Simulation summary

* the reaction Si2H6* → 2 SiH3* on Co/Si-terminated CoSi(100) precovered with 3.4 CO per nm², 1.17 nm² cell: harmonic transition-state theory on RPBE//rev-vdW-DF2 300 °C reverse rate constant per site at unit coverages, log10(k/s⁻¹) 5.2, log10 of the reactive sticking coefficient at 300 °C, neglecting site blocking by the layer -0.1